Task: estimate the r2SCAN+rVV10 result for niobium oxytrifluoride (No. 63) (T/K = 300).
Answer: frequency at 50% cumulative lattice thermal conductivity 94 cm^-1 and frequency at 90% cumulative lattice thermal conductivity 372 cm^-1

Task: estimate the DFT (r2SCAN) result for KNaZnO2 (potassium sodium zinc oxide) (No. 15) (T/K = 300).
Answer: frequency at 50% cumulative lattice thermal conductivity 77 cm^-1 and frequency at 90% cumulative lattice thermal conductivity 275 cm^-1

Q: What does DFT (r2SCAN) give for Ge2LiN3 (No. 36) (T/K = 300)?
A: The frequency at 50% cumulative lattice thermal conductivity is 89 cm^-1 and the frequency at 90% cumulative lattice thermal conductivity is 203 cm^-1.

Q: What does DFT (r2SCAN) give for MgGeN2 (Cm) (at 300 K)?
A: The frequency at 50% cumulative lattice thermal conductivity is 103 cm^-1 and the frequency at 90% cumulative lattice thermal conductivity is 234 cm^-1.

Task: estimate the DFT (r2SCAN) result for AgMgAsO4 (I-4) (at 300 K).
Answer: frequency at 50% cumulative lattice thermal conductivity 35 cm^-1 and frequency at 90% cumulative lattice thermal conductivity 244 cm^-1

Task: estimate the DFT (r2SCAN) result for KBS2O8 (P4/ncc) (at 300 K).
Answer: frequency at 50% cumulative lattice thermal conductivity 65 cm^-1 and frequency at 90% cumulative lattice thermal conductivity 556 cm^-1

Task: estimate the r2SCAN+rVV10 result for GeInTe3 (No. 148) (T/K = 600).
Answer: frequency at 50% cumulative lattice thermal conductivity 30 cm^-1 and frequency at 90% cumulative lattice thermal conductivity 57 cm^-1

Task: estimate the DFT (r2SCAN) result for sodium zirconium arsenate (No. 167) (T/K = 300).
Answer: frequency at 50% cumulative lattice thermal conductivity 54 cm^-1 and frequency at 90% cumulative lattice thermal conductivity 231 cm^-1

Task: estimate the DFT (r2SCAN) result for Ca3Al2O6 (I4/mmm) (at 600 K).
Answer: frequency at 50% cumulative lattice thermal conductivity 185 cm^-1 and frequency at 90% cumulative lattice thermal conductivity 528 cm^-1

Task: estimate the DFT (r2SCAN) result for CsAc3F10 (Fm-3m) (at 300 K).
Answer: frequency at 50% cumulative lattice thermal conductivity 31 cm^-1 and frequency at 90% cumulative lattice thermal conductivity 105 cm^-1

Q: What does DFT (r2SCAN) give for BaCe2CoS5 (barium cerium cobalt sulfide) (No. 140) (T/K = 300)?
A: The frequency at 50% cumulative lattice thermal conductivity is 39 cm^-1 and the frequency at 90% cumulative lattice thermal conductivity is 135 cm^-1.

Q: What does DFT (r2SCAN) give for Ba3Cu2O10PtY2 (No. 12) (T/K = 300)?
A: The frequency at 50% cumulative lattice thermal conductivity is 54 cm^-1 and the frequency at 90% cumulative lattice thermal conductivity is 199 cm^-1.